Simulation summary

We ran MACE-MPA-0 (machine-learned potential) on TiSiC₂ in P6₃mc (+1.5% [11-20] uniaxial strain) and found that its energy relative to the unstrained structure is 1.314 meV per atom and its stress along the uniaxial loading direction (positive for tension) is 2.365 GPa.
We ran rigid-ion Morse (force field) on barium dititanate (BaTi₂O₅) in Pnma (-0.8% [010] uniaxial strain) and found that its energy relative to the unstrained structure is 0.357 meV per atom and its stress along the uniaxial loading direction (positive for tension) is -1.063 GPa.
We ran PET-MAD-S 1.6 (machine-learned potential) on body-centered cubic molybdenum (+2.4% [001] uniaxial strain) and found that its energy relative to the unstrained structure is 6.869 meV per atom and its stress along the uniaxial loading direction (positive for tension) is 5.865 GPa.
We ran MACE-MPA-0+D3(BJ) (machine-learned potential) on Sr₄Te₃ in R-3m (-1.6% [1-100] uniaxial strain) and found that its energy relative to the unstrained structure is 0.965 meV per atom and its stress along the uniaxial loading direction (positive for tension) is -0.475 GPa.
When Ta₃W₃Mo₂ in Immm (-1.2% [001] uniaxial strain) is calculated with EAM (force field), the energy relative to the unstrained structure is 2.168 meV per atom and the stress along the uniaxial loading direction (positive for tension) is -3.491 GPa.
When silicon (Si) in Ia-3 (+3.6% [001] uniaxial strain) is calculated with PET-MAD-S 1.6 (machine-learned potential), the energy relative to the unstrained structure is 11.19 meV per atom and the stress along the uniaxial loading direction (positive for tension) is 5.446 GPa.
We ran SevenNet-l3i5 (machine-learned potential) on URh₂Si₂ in Fmmm (+0.75% (110) biaxial strain) and found that its energy relative to the unstrained structure is 1.650 meV per atom and its average of the two in-plane principal stresses (tension taken as positive) is 2.138 GPa.
When Pt₇Ni₄ in P-1 (+2% equibiaxial strain in (010), other strain components zero) is calculated with MEAM (force field), the energy relative to the unstrained structure is 16.89 meV per atom and the average of the two in-plane principal stresses (tension taken as positive) is 9.352 GPa.
When Cd₄SSe₂Te in P-4m2 (+0.5% [001] uniaxial strain) is calculated with Stillinger-Weber (force field), the energy relative to the unstrained structure is 0.132 meV per atom and the stress along the uniaxial loading direction (positive for tension) is 0.300 GPa.
When CaY2ZrO6 in R3 (+2.25% shear strain between [0001] and [11-20]) is calculated with r2SCAN, the energy relative to the unstrained structure is 1.451 meV per atom and the shear stress τ is 1.465 GPa.
When ruthenium oxide (RuO₂) in P4₂/mnm (-0.5% (110) biaxial strain) is calculated with PET-OMAD-S (machine-learned potential), the energy relative to the unstrained structure is 1.138 meV per atom and the average of the two in-plane principal stresses (tension taken as positive) is -3.517 GPa.
When HfZr₂Co₉ in R-3m (+2% equibiaxial strain in (0001), other strain components zero) is calculated with MACE-MPA-0 (machine-learned potential), the energy relative to the unstrained structure is 13.05 meV per atom and the average of the two in-plane principal stresses (tension taken as positive) is 7.437 GPa.
When MoPd₈ in I4/mmm (-0.75% (001) biaxial strain) is calculated with HSE06, the energy relative to the unstrained structure is 1.129 meV per atom and the average of the two in-plane principal stresses (tension taken as positive) is -1.717 GPa.
We ran r2SCAN on Sr₄Ag₃Sn in Pmm2 (+1% (001) biaxial strain) (remark: doubtful) and found that its energy relative to the unstrained structure is 0.928 meV per atom.
When beta-tungsten (-1% [110] uniaxial strain) is calculated with PBEsol, the energy relative to the unstrained structure is 1.770 meV per atom and the stress along the uniaxial loading direction (positive for tension) is -3.425 GPa.
We ran PET-OMat-S (machine-learned potential) on ZrMoSi in Pnma (-1% (100) biaxial strain) and found that its energy relative to the unstrained structure is 3.568 meV per atom and its average of the two in-plane principal stresses (tension taken as positive) is -3.377 GPa.
We ran MACE-MPA-0 (machine-learned potential) on iron digermanide (FeGe₂) in I4/mcm (+4.5% shear, axes [110] and [001]) and found that its energy relative to the unstrained structure is 3.347 meV per atom and its shear stress τ is 1.613 GPa.
We ran r2SCAN on NaCl-type potassium bromide (uniaxial [111] strain of +3%, laterally clamped) and found that its energy relative to the unstrained structure is 1.380 meV per atom and its stress along the uniaxial loading direction (positive for tension) is 0.686 GPa.
We ran MACE-MPA-0 (machine-learned potential) on alpha-cristobalite GeO2 in P41212 (-0.8% uniaxial strain along [110]) and found that its energy relative to the unstrained structure is 0.113 meV per atom and its stress along the uniaxial loading direction (positive for tension) is -0.281 GPa.
We ran r2SCAN on Cd₂Be₄Se₃Te₃ in P3m1 (+1.6% (0001) biaxial strain) and found that its energy relative to the unstrained structure is 3.785 meV per atom and its average of the two in-plane principal stresses (tension taken as positive) is 1.649 GPa.
We ran SevenNet-0 (machine-learned potential) on WCrNi₆ in Pmm2 (-1% [010] uniaxial strain) and found that its energy relative to the unstrained structure is 0.877 meV per atom and its stress along the uniaxial loading direction (positive for tension) is -2.464 GPa.
We ran PET-OMat-S (machine-learned potential) on Co₄NiAl₃ in P4mm (+2.25% shear, axes [001] and [100]) and found that its energy relative to the unstrained structure is 2.232 meV per atom and its shear stress τ is 2.637 GPa.
When Rb4MoS4 in P-43m (+3.6% shear strain between [110] and [001]) is calculated with SevenNet-l3i5 (machine-learned potential), the energy relative to the unstrained structure is 0.491 meV per atom and the shear stress τ is 0.120 GPa.
We ran GFN1-xTB (tight binding) on PdNi₇Si₈ in Cm (+2% (010) biaxial strain) (remark: doubtful: it relaxed to a cell whose proportions differ from the given one's by over 8%) and found that its energy relative to the unstrained structure is 3.759 meV per atom and its average of the two in-plane principal stresses (tension taken as positive) is 2.021 GPa.
We ran LDA on O1-NiO2 in P-3m1 (+1.12% shear strain between [11-20] and [1-100]) and found that its energy relative to the unstrained structure is 0.513 meV per atom and its shear stress τ is 1.607 GPa.
When HfFeAl₅ in P4/mmm (-2.4% (110) biaxial strain) is calculated with PBEsol, the energy relative to the unstrained structure is 14.43 meV per atom and the average of the two in-plane principal stresses (tension taken as positive) is -6.089 GPa.
We ran r2SCAN on Hg₃TeSe₂ in Cmc2₁ (-2% [001] uniaxial strain) and found that its energy relative to the unstrained structure is 2.303 meV per atom and its stress along the uniaxial loading direction (positive for tension) is -1.137 GPa.
When Pt₃CuNiAl₃ in I4mm (+2% (100) biaxial strain) is calculated with EAM (force field), the energy relative to the unstrained structure is 8.503 meV per atom and the average of the two in-plane principal stresses (tension taken as positive) is 4.516 GPa.
When MnFeCo2Ni in Fmm2 (+1.2% biaxial strain in the (001) plane) is calculated with SevenNet-0 (machine-learned potential) (remark: doubtful: it relaxed to a cell whose proportions differ from the given one's by over 8%), the energy relative to the unstrained structure is 5.278 meV per atom and the average of the two in-plane principal stresses (tension taken as positive) is 5.951 GPa.
When TiV₂W in Immm (-2% (100) biaxial strain) is calculated with MACE-MPA-0 (machine-learned potential), the energy relative to the unstrained structure is 9.877 meV per atom and the average of the two in-plane principal stresses (tension taken as positive) is -5.362 GPa.
We ran PET-OMat-S (machine-learned potential) on Ag₃Cu₅ in P2/m (+1.5% (001) biaxial strain) and found that its energy relative to the unstrained structure is 1.192 meV per atom and its average of the two in-plane principal stresses (tension taken as positive) is 0.860 GPa.
When Sc₄BiSe₃ in Pmmm (-1.2% [010] uniaxial strain) is calculated with PET-OMat-S (machine-learned potential), the energy relative to the unstrained structure is 1.649 meV per atom and the stress along the uniaxial loading direction (positive for tension) is -1.999 GPa.